First-principles data

rhombohedral ordered CdGe0.5Si0.5O3 in R3, no. 146 | r²SCAN | lattice parameter along the a axis 5.000 angstrom | c 15.01 angstrom
hexagonal Ta5NbN6 in P-62m, no. 189, carbon dopant on a nitrogen site (C_N) (next to 1 Nb and 4 Ta), 16.7% C-doped | r²SCAN | lattice parameter along the a axis 5.231 angstrom | c 5.826 angstrom | average distance from the dopant site to its 5 nearest neighbors 2.147 angstrom | ΔV_atom/V_atom 1.030 %
orthorhombic VTiSi2 in Cmmm, no. 65, yttrium dopant on a vanadium site (Y_V), 1 out of 8 | r²SCAN | lattice parameter along the a axis 3.722 angstrom | unit-cell parameter b 4.604 angstrom | c 6.779 angstrom | average distance from the dopant site to its 12 nearest neighbors 3.033 angstrom | ΔV_atom/V_atom 6.780 %
Hf8C5 in R-3m, Ta substituting for Hf (3-fold site), 12.5% Ta | GGA-PBEsol | lattice parameter along the a axis 6.463 angstrom | c 15.80 angstrom | average distance from the dopant site to its 3 nearest neighbors 2.159 angstrom | ΔV_atom/V_atom -1.783 %
monoclinic SiC in Cm, no. 8, boron dopant on a carbon site (B_C) (next to 2 C and 2 Si), 1 out of 15 | GGA-PBE | lattice parameter along the a axis 10.54 angstrom | unit-cell parameter b 3.038 angstrom | c 7.838 angstrom | average distance from the dopant site to its 4 nearest neighbors 1.913 angstrom | ΔV_atom/V_atom 1.102 %
Zr2CSn MAX phase in P63/mmc, Ge substituting for Sn, 25% Ge | r²SCAN | lattice parameter along the a axis 3.366 angstrom | c 14.44 angstrom | average distance from the dopant site to its 12 nearest neighbors 3.137 angstrom | ΔV_atom/V_atom -2.042 %
NbWSe3Te in P3m1 | r2SCAN+D3(BJ) | lattice parameter along the a axis 3.437 angstrom | c 13.13 angstrom
cubic ordered Sn0.75Si0.25C in P-43m, no. 215, gallium dopant on a tin site (Ga_Sn), 1 out of 12 | GGA-PBE | lattice parameter along the a axis 4.878 angstrom | average distance from the dopant site to its 4 nearest neighbors 2.086 angstrom | ΔV_atom/V_atom -1.415 %
hexagonal NiFe in P-6m2, no. 187 | GGA-PBEsol | lattice parameter along the a axis 2.471 angstrom | c 4.058 angstrom | density 8.863 g cm⁻³ | ⟨d_NN⟩ 2.471 angstrom | smallest interatomic separation 2.471 angstrom [measured: NiFe (tetrataenite, P4/mmm): density 8.28 g/cm³]
Hf2NbCN2 in P3m1 | r²SCAN | lattice parameter along the a axis 3.204 angstrom | c 7.783 angstrom
InAlSb2 in P-4m2 | r²SCAN | lattice parameter along the a axis 4.500 angstrom | c 6.363 angstrom
monoclinic VNbO5 in P2/m, no. 10 | GGA-PBEsol (remark: doubtful) | lattice parameter along the a axis 5.338 angstrom | c 11.97 angstrom